DFT results

LaMn$_{2}$Si in R3m; r²SCAN; (ρλ)_max (worst transport axis): 158 ×10⁻¹⁶ Ω m²